DFT results

MoCo2Al in Fm-3m by HSE06 hybrid DFT => computed band gap Eg 0.00 eV